Relaxed structures from a DFT study of a CuInP2S6-type monolayer of CuInP2Se6; at +2% biaxial strain

They can include metastable forms, forms that only their symmetry keeps from distorting, and reference structures, such as a clean host or a free molecule. Many lattices were held, and may come from another functional.

A free-standing sheet (1 Cu, 1 In, 2 P and 6 Se atoms), relaxed in r2SCAN+rVV10:
10
Lattice="5.6672 -3.2719 0 5.6672 3.2719 0 0 0 18" pbc="T T F"
Se 5.593 -1.133 7.331
Se 1.89 -1.005 7.331
Se 3.852 2.138 7.331
P 0 0 7.883
Cu 3.778 0 9
In 7.556 0 9
P 0 0 10.117
Se 3.852 -2.138 10.669
Se 1.89 1.005 10.669
Se 5.593 1.133 10.669

A free-standing sheet (1 Cu, 1 In, 2 P and 6 Se atoms), relaxed in r2SCAN+rVV10:
10
Lattice="5.6672 -3.2719 0 5.6672 3.2719 0 0 0 18" pbc="T T F"
Se 5.59 -1.165 7.265
Se 1.861 -0.987 7.263
Se 3.881 2.153 7.265
P 0 0 7.84
In 7.556 0.001 8.756
P 0.001 0 10.085
Cu 3.779 0 10.312
Se 7.447 -2.095 10.742
Se 9.425 0.951 10.743
Se 5.799 1.142 10.743

A free-standing sheet (1 Cu, 1 In, 2 P and 6 Se atoms), relaxed in r2SCAN+rVV10:
10
Lattice="5.6672 -3.2719 0 5.6672 3.2719 0 0 0 18" pbc="T T F"
Se 5.577 -1.298 7.148
Se 7.38 2.116 7.251
Se 3.758 1.945 7.478
P 5.574 3.164 7.881
Cu 4.603 0 9
In 7.49 0 9
P 5.574 -3.164 10.119
Se 3.758 -1.945 10.522
Se 7.38 -2.116 10.749
Se 5.577 1.298 10.852

A free-standing sheet (1 Cu, 1 In, 2 P and 6 Se atoms), relaxed in r2SCAN+rVV10:
10
Lattice="5.6672 -3.2719 0 5.6672 3.2719 0 0 0 18" pbc="T T F"
Se 5.704 -1.216 7.235
Se 1.925 -1.084 7.317
Se 3.888 2.081 7.386
P 5.705 3.24 7.882
Cu 3.363 0 9
In 7.529 0 9
P 5.705 -3.24 10.118
Se 3.888 -2.081 10.614
Se 1.925 1.084 10.683
Se 5.704 1.216 10.765

A free-standing sheet (1 Cu, 1 In, 2 P and 6 Se atoms), relaxed in r2SCAN+rVV10 while held at one point of the path of reversal:
10
Lattice="5.6672 -3.2719 0 5.6672 3.2719 0 0 0 18" pbc="T T F"
Se 5.577 -1.299 7.164
Se 7.38 2.116 7.266
Se 3.758 1.945 7.495
P 5.573 3.164 7.897
Cu 4.602 -0.002 9.015
In 7.492 0 9.015
P 5.574 -3.163 10.135
Se 3.758 -1.944 10.537
Se 7.38 -2.115 10.765
Se 5.578 1.299 10.868

A free-standing sheet (1 Cu, 1 In, 2 P and 6 Se atoms), relaxed in r2SCAN+rVV10 while held at one point of the path of reversal:
10
Lattice="5.6672 -3.2719 0 5.6672 3.2719 0 0 0 18" pbc="T T F"
Se 5.701 -1.214 7.253
Se 1.922 -1.083 7.331
Se 3.887 2.082 7.402
P 5.705 3.241 7.898
Cu 3.368 -0.004 9.016
In 7.531 0.001 9.015
P 5.706 -3.24 10.134
Se 3.888 -2.081 10.63
Se 1.926 1.083 10.698
Se 5.704 1.215 10.781

A free-standing sheet (1 Cu, 1 In, 2 P and 6 Se atoms), relaxed in r2SCAN:
10
Lattice="5.6951 -3.2881 0 5.6951 3.2881 0 0 0 18" pbc="T T F"
Se 5.626 -1.148 7.331
Se 1.888 -1.01 7.331
Se 3.876 2.158 7.331
P 0 0 7.883
Cu 3.797 0 9
In 7.593 0 9
P 0 0 10.117
Se 3.876 -2.158 10.669
Se 1.888 1.01 10.669
Se 5.626 1.148 10.669

A free-standing sheet (1 Cu, 1 In, 2 P and 6 Se atoms), relaxed in r2SCAN:
10
Lattice="5.6951 -3.2881 0 5.6951 3.2881 0 0 0 18" pbc="T T F"
Se 5.645 -1.183 7.258
Se 1.845 -1.01 7.256
Se 3.897 2.194 7.257
P 0 0 7.84
In 7.593 0 8.762
P 0.001 0 10.089
Cu 3.798 0 10.35
Se 7.48 -2.115 10.748
Se 9.482 0.958 10.749
Se 5.821 1.156 10.748

A free-standing sheet (1 Cu, 1 In, 2 P and 6 Se atoms), relaxed in r2SCAN:
10
Lattice="5.6951 -3.2881 0 5.6951 3.2881 0 0 0 18" pbc="T T F"
Se 5.606 -1.314 7.147
Se 7.396 2.122 7.245
Se 3.779 1.963 7.48
P 5.597 3.179 7.88
Cu 4.66 0 9
In 7.534 0 9
P 5.597 -3.179 10.12
Se 3.779 -1.963 10.52
Se 7.396 -2.122 10.755
Se 5.606 1.314 10.853

A free-standing sheet (1 Cu, 1 In, 2 P and 6 Se atoms), relaxed in r2SCAN:
10
Lattice="5.6951 -3.2881 0 5.6951 3.2881 0 0 0 18" pbc="T T F"
Se 5.755 -1.242 7.221
Se 1.926 -1.099 7.318
Se 3.914 2.099 7.387
P 5.736 3.252 7.882
Cu 3.332 0 9
In 7.567 0 9
P 5.736 -3.252 10.118
Se 3.914 -2.099 10.613
Se 1.926 1.099 10.682
Se 5.755 1.242 10.779

A free-standing sheet (1 Cu, 1 In, 2 P and 6 Se atoms), relaxed in r2SCAN while held at one point of the path of reversal:
10
Lattice="5.6951 -3.2881 0 5.6951 3.2881 0 0 0 18" pbc="T T F"
Se 5.606 -1.314 7.163
Se 7.395 2.122 7.26
Se 3.78 1.963 7.496
P 5.597 3.179 7.896
Cu 4.657 -0.002 9.016
In 7.536 0 9.015
P 5.597 -3.179 10.136
Se 3.779 -1.962 10.536
Se 7.395 -2.121 10.771
Se 5.607 1.315 10.868

A free-standing sheet (1 Cu, 1 In, 2 P and 6 Se atoms), relaxed in PBEsol:
10
Lattice="5.6238 -3.2469 0 5.6238 3.2469 0 0 0 18" pbc="T T F"
Se 5.512 -1.093 7.345
Se 1.921 -0.98 7.345
Se 3.814 2.073 7.345
P 0 0 7.881
Cu 3.749 0 9
In 7.498 0 9
P 0 0 10.119
Se 3.814 -2.073 10.655
Se 1.921 0.98 10.655
Se 5.512 1.093 10.655

A free-standing sheet (1 Cu, 1 In, 2 P and 6 Se atoms), relaxed in PBEsol:
10
Lattice="5.6238 -3.2469 0 5.6238 3.2469 0 0 0 18" pbc="T T F"
Se 5.484 -1.129 7.275
Se 1.902 -0.939 7.272
Se 3.858 2.069 7.274
P 5.623 -3.247 7.834
In 7.498 0.001 8.725
P 0.001 0 10.08
Cu 3.75 -0.001 10.309
Se 7.404 -2.049 10.732
Se 9.32 0.94 10.734
Se 5.774 1.106 10.733

A free-standing sheet (1 Cu, 1 In, 2 P and 6 Se atoms), relaxed in PBEsol:
10
Lattice="5.6238 -3.2469 0 5.6238 3.2469 0 0 0 18" pbc="T T F"
Se 5.522 -1.281 7.139
Se 7.351 2.1 7.247
Se 3.715 1.863 7.507
P 5.525 3.126 7.88
Cu 4.577 0 9
In 7.432 0 9
P 5.525 -3.126 10.12
Se 3.715 -1.863 10.493
Se 7.351 -2.1 10.753
Se 5.522 1.281 10.861

A free-standing sheet (1 Cu, 1 In, 2 P and 6 Se atoms), relaxed in PBEsol:
10
Lattice="5.6238 -3.2469 0 5.6238 3.2469 0 0 0 18" pbc="T T F"
Se 5.607 -1.176 7.253
Se 1.943 -1.059 7.326
Se 3.841 2.011 7.408
P 5.657 3.212 7.881
Cu 3.432 0 9
In 7.463 0 9
P 5.657 -3.212 10.119
Se 3.841 -2.011 10.592
Se 1.943 1.059 10.674
Se 5.607 1.176 10.747

A free-standing sheet (1 Cu, 1 In, 2 P and 6 Se atoms), relaxed in PBEsol while held at one point of the path of reversal:
10
Lattice="5.6238 -3.2469 0 5.6238 3.2469 0 0 0 18" pbc="T T F"
Se 5.522 -1.281 7.154
Se 7.352 2.1 7.263
Se 3.716 1.863 7.524
P 5.525 3.126 7.896
Cu 4.576 -0.002 9.016
In 7.433 0 9.016
P 5.525 -3.126 10.136
Se 3.716 -1.863 10.509
Se 7.351 -2.099 10.769
Se 5.523 1.282 10.877

A free-standing sheet (1 Cu, 1 In, 2 P and 6 Se atoms), relaxed in PBEsol while held at one point of the path of reversal:
10
Lattice="5.6238 -3.2469 0 5.6238 3.2469 0 0 0 18" pbc="T T F"
Se 5.513 -1.089 7.346
Se 1.92 -0.976 7.347
Se 3.814 2.079 7.341
P 5.623 -3.244 7.882
Cu 3.765 -0.014 9.001
In 7.499 -0.001 9.001
P 11.245 0.001 10.119
Se 3.81 -2.073 10.657
Se 1.917 0.979 10.658
Se 5.508 1.092 10.652

A free-standing sheet (1 Cu, 1 In, 2 P and 6 Se atoms), relaxed in LDA:
10
Lattice="5.5679 -3.2146 0 5.5679 3.2146 0 0 0 18" pbc="T T F"
Se 5.389 -1.1 7.297
Se 1.918 -0.903 7.294
Se 3.825 2.004 7.295
P -0.001 0 7.835
In 7.423 0.001 8.706
P 0.001 0 10.07
Cu 3.713 -0.001 10.306
Se 7.338 -2.013 10.711
Se 9.211 0.931 10.712
Se 5.725 1.081 10.712

A free-standing sheet (1 Cu, 1 In, 2 P and 6 Se atoms), relaxed in LDA:
10
Lattice="5.5679 -3.2146 0 5.5679 3.2146 0 0 0 18" pbc="T T F"
Se 5.454 -1.26 7.148
Se 7.301 2.087 7.264
Se 3.67 1.819 7.525
P 5.468 3.091 7.885
Cu 4.536 0 9
In 7.355 0 9
P 5.468 -3.091 10.115
Se 3.67 -1.819 10.475
Se 7.301 -2.087 10.736
Se 5.454 1.26 10.852

A free-standing sheet (1 Cu, 1 In, 2 P and 6 Se atoms), relaxed in LDA:
10
Lattice="5.5679 -3.2146 0 5.5679 3.2146 0 0 0 18" pbc="T T F"
Se 5.444 -1.067 7.36
Se 1.922 -0.967 7.36
Se 3.769 2.033 7.361
P 0 0 7.885
Cu 3.712 0 9
In 7.424 0 9
P 0 0 10.115
Se 3.769 -2.033 10.639
Se 1.922 0.967 10.64
Se 5.444 1.067 10.64

A free-standing sheet (1 Cu, 1 In, 2 P and 6 Se atoms), relaxed in LDA while held at one point of the path of reversal:
10
Lattice="5.5679 -3.2146 0 5.5679 3.2146 0 0 0 18" pbc="T T F"
Se 5.452 -1.26 7.163
Se 7.301 2.087 7.281
Se 3.67 1.818 7.541
P 5.468 3.091 7.901
Cu 4.535 -0.002 9.016
In 7.356 0 9.016
P 5.468 -3.091 10.131
Se 3.671 -1.818 10.492
Se 7.301 -2.085 10.751
Se 5.455 1.26 10.868

A free-standing sheet (1 Cu, 1 In, 2 P and 6 Se atoms), relaxed in LDA while held at one point of the path of reversal:
10
Lattice="5.5679 -3.2146 0 5.5679 3.2146 0 0 0 18" pbc="T T F"
Se 5.445 -1.062 7.363
Se 1.922 -0.963 7.362
Se 3.769 2.038 7.358
P 5.567 -3.212 7.885
Cu 3.721 -0.008 9.001
In 7.425 -0.001 9.002
P 11.134 0 10.116
Se 3.767 -2.034 10.641
Se 1.92 0.965 10.642
Se 5.441 1.065 10.638
